Computed values

[LAK ΔSCF on r²SCAN geometries] a-InGaZnO4, In atom (with a share of the trapped electrons; neighbours O at 2.09, 2.20 and 2.22 Å; nearest metal Zn at 2.91 Å; 3.87 Å from the defect) at interstitial H (charge -1; as a hydroxyl; nearest metals Zn at 2.3 Å, Ga at 2.5 Å, Zn at 2.8 Å, Ga at 2.9 Å and Ga at 3.2 Å) (remark: not checked against measurements; a learned potential made the glass; it may ionize in a larger cell; metals trap two of the electrons, and in HSE06 such forms are almost never as stable as charge +1; includes a lasting rearrangement of the glass; without the cell's charged background, about 0.2 eV higher per unit of positive charge): In 3d chemical shift in binding energy, referenced to the average of all In sites in the defect-free film = -0.74 eV
[HSE06 ΔSCF on r²SCAN geometries] amorphous In2O3, In atom (neighbours O at 2.12, 2.16, 2.17, 2.20 and 2.33 Å; H at 1.90 Å; nearest metal In at 3.21 Å; 1.9 Å from the defect) at an O vacancy holding two H (charge 0; as two H on metals; the missing O was bonded to 4 In; nearest metals In at 2.0 Å, In at 2.2 Å, In at 2.3 Å, In at 2.6 Å and In at 3.7 Å) (remark: not checked against measurements; a learned potential made the glass): In 3d chemical shift in binding energy, referenced to the average of all In sites in the defect-free film = 0.13 eV
[r²SCAN ΔSCF] amorphous In-Ga-Zn oxide (In:Ga:Zn = 5:1:3), In atom (with a share of the trapped electrons; neighbours O at 2.08, 2.22, 2.28 and 2.59 Å; nearest metal In at 2.84 Å; 2.0 Å from the defect) at an O vacancy (charge 0; the missing O was bonded to 3 In and 1 Ga; nearest metals In at 2.0 Å, In at 2.1 Å, In at 2.3 Å, Ga at 2.6 Å and In at 3.5 Å) (remark: not checked against measurements; a learned potential made the glass; it may ionize in a larger cell): In 3d chemical shift in binding energy, referenced to the average of all In sites in the defect-free film = -0.39 eV